Calculations on an In₅NiPd₄(101) slab (P4/mmm) (12.6 Å slab) with PBEsol yield a work function Φ of 4.48 eV.

With r²SCAN, we obtain for Ag_Si in B20 CoSi (P2₁3) (x_Ag = 12.5%) a theoretical electronic gap between occupied and empty levels of 0.000 eV.